Task: estimate the r2SCAN meta-GGA result for Mg-doped SiGe (F-43m, 6.25% of Si sites substituted, 1.5×10²¹ cm⁻³) (ordered alloy phase, periodic dopants in the neutral charge state, lattice vectors of the r2SCAN-relaxed undoped host) (remark: the same calculation in HSE06 missed its lab check).
Answer: spin-orbit correction to the optical mass of the rigid-band host at equal hole concentration 3 %

Q: What does r2SCAN meta-GGA give for ZnO (space group P6_3mc) doped with 5.9×10²⁰ cm⁻³ of Mo replacing 1.39% of the Zn atoms (neutral impurities periodically arranged on sites of 3m symmetry, cell dimensions from r2SCAN for the undoped crystal) (remark: the same calculation in HSE06 missed its lab check)?
A: The relative change in optical effective mass due to spin-orbit coupling for the undoped host with rigid bands at the same electron density is 0.0 %.

Q: What does r2SCAN meta-GGA give for F-43m CdTe containing 9.0×10²⁰ cm⁻³ of Li_Cd defects (6.25% of Cd sites) (periodic dopants (q = 0), undoped r2SCAN+rVV10 cell) (remark: the same calculation in HSE06 missed its lab check)?
A: The spin-orbit correction to the optical mass of the rigid-band host at equal hole concentration is 15 %.

Q: What does r2SCAN meta-GGA give for cubic BN (F-43m) doped with Be on 1.56% of the B sites (1.3×10²¹ cm⁻³) (neutral dopants arranged periodically, cell fixed to the undoped r2SCAN cell) (remark: the same calculation in HSE06 missed its lab check)?
A: The spin-orbit correction to the optical mass of the rigid-band host at equal hole concentration is 1 %.